Within SOGGA, nickel gold carbide (Ni$_{3}$AuC) in Pm$\bar{3}$m, No. 221 (constrained to the Ni$_{3}$AuO lattice) is found to have a C44 of 47.79 GPa, a maximum spin magnetic moment on a single atom of 0.180 Bohr magnetons, a Poisson's ratio (Voigt–Reuss–Hill average) of 0.366, a longitudinal wave speed c$_{L}$ in a polycrystal of 5.151 km s⁻¹, a transverse sound velocity v$_{t}$ of the polycrystalline aggregate of 2.364 km s⁻¹ and a θ$_{D}$^el of 357.0 K.
Within PET-MAD-S 1.6 (machine-learned potential), the Ba-Ca-Bi compound BaCaBi in P4/nmm, No. 129 is found to have a C44 of 12.81 GPa, a Poisson's ratio (Voigt–Reuss–Hill average) of 0.238, a longitudinal wave speed c$_{L}$ in a polycrystal of 2.937 km s⁻¹, a transverse sound velocity v$_{t}$ of the polycrystalline aggregate of 1.723 km s⁻¹ and a θ$_{D}$^el of 168.4 K.
the Mg-Co-Ga compound Mg$_{3}$Co$_{4}$Ga in P4/mmm, No. 123 (constrained to the Mg$_{3}$Rh$_{4}$Ga lattice) was studied in MACE-MPA-0 (machine-learned potential), where its C44 equals 56.62 GPa, its Poisson's ratio (Voigt–Reuss–Hill average) equals 0.275, its longitudinal wave speed c$_{L}$ in a polycrystal equals 4.172 km s⁻¹, its transverse sound velocity v$_{t}$ of the polycrystalline aggregate equals 2.324 km s⁻¹ and its θ$_{D}$^el equals 312.9 K.
HfNbCSi in R3m, No. 160 was studied in MACE-MPA-0 (machine-learned potential), where its C44 equals 68.12 GPa, its Poisson's ratio (Voigt–Reuss–Hill average) equals 0.319, its longitudinal wave speed c$_{L}$ in a polycrystal equals 5.354 km s⁻¹, its transverse sound velocity v$_{t}$ of the polycrystalline aggregate equals 2.761 km s⁻¹ and its θ$_{D}$^el equals 373.4 K.
the W-Cu compound WCu$_{4}$ in I4/m, No. 87 was studied in PET-OMat-S (machine-learned potential), where its C44 equals 52.57 GPa, its Poisson's ratio (Voigt–Reuss–Hill average) equals 0.408, its longitudinal wave speed c$_{L}$ in a polycrystal equals 4.328 km s⁻¹, its transverse sound velocity v$_{t}$ of the polycrystalline aggregate equals 1.706 km s⁻¹ and its θ$_{D}$^el equals 246.5 K.
the Sc-Mn-Ga compound ScMn$_{2}$Ga$_{4}$ in I4/mmm, No. 139 was studied in HSE06 (remark: doubtful), where its C44 equals 37.77 GPa, its Poisson's ratio (Voigt–Reuss–Hill average) equals 0.241, its longitudinal wave speed c$_{L}$ in a polycrystal equals 4.564 km s⁻¹, its transverse sound velocity v$_{t}$ of the polycrystalline aggregate equals 2.665 km s⁻¹ and its θ$_{D}$^el equals 343.6 K.
Within SevenNet-0 (machine-learned potential), Ta$_{4}$SnC$_{2}$Se in P$\bar{6}$m2, No. 187 is found to have a C44 of 38.11 GPa, a Poisson's ratio (Voigt–Reuss–Hill average) of 0.373, a longitudinal wave speed c$_{L}$ in a polycrystal of 4.242 km s⁻¹, a transverse sound velocity v$_{t}$ of the polycrystalline aggregate of 1.911 km s⁻¹ and a θ$_{D}$^el of 258.4 K.
the Ta-Mo compound Ta$_{2}$Mo$_{5}$ in R$\bar{3}$m, No. 166 was studied in EAM (force field), where its C44 equals 103.7 GPa, its Poisson's ratio (Voigt–Reuss–Hill average) equals 0.311, its longitudinal wave speed c$_{L}$ in a polycrystal equals 5.566 km s⁻¹, its transverse sound velocity v$_{t}$ of the polycrystalline aggregate equals 2.913 km s⁻¹ and its θ$_{D}$^el equals 383.3 K.
Ti2N2Se in P63/mmc was studied in SevenNet-l3i5 (machine-learned potential), where its C44 equals 33.31 GPa, its Poisson's ratio (Voigt–Reuss–Hill average) equals 0.393, its longitudinal wave speed c$_{L}$ in a polycrystal equals 6.192 km s⁻¹, its transverse sound velocity v$_{t}$ of the polycrystalline aggregate equals 2.605 km s⁻¹ and its θ$_{D}$^el equals 372.8 K.
Within PET-OMAD-S (machine-learned potential), zirconium indium carbide (Zr$_{5}$In$_{2}$C$_{3}$) in R$\bar{3}$m, No. 166 is found to have a C44 of 76.50 GPa, a Poisson's ratio (Voigt–Reuss–Hill average) of 0.222, a longitudinal wave speed c$_{L}$ in a polycrystal of 5.741 km s⁻¹, a transverse sound velocity v$_{t}$ of the polycrystalline aggregate of 3.431 km s⁻¹ and a θ$_{D}$^el of 440.5 K.
iron cobalt germanide (Fe$_{4}$CoGe$_{2}$) in R$\bar{3}$m, No. 166 was studied in MACE-MPA-0 (machine-learned potential), where its C44 equals 56.15 GPa, its Poisson's ratio (Voigt–Reuss–Hill average) equals 0.312, its longitudinal wave speed c$_{L}$ in a polycrystal equals 5.249 km s⁻¹, its transverse sound velocity v$_{t}$ of the polycrystalline aggregate equals 2.745 km s⁻¹ and its θ$_{D}$^el equals 398.4 K.
La2AgPb in Fm-3m was studied in HSE06, where its C44 equals 25.78 GPa, its Poisson's ratio (Voigt–Reuss–Hill average) equals 0.340, its longitudinal wave speed c$_{L}$ in a polycrystal equals 3.109 km s⁻¹, its transverse sound velocity v$_{t}$ of the polycrystalline aggregate equals 1.530 km s⁻¹ and its θ$_{D}$^el equals 164.1 K.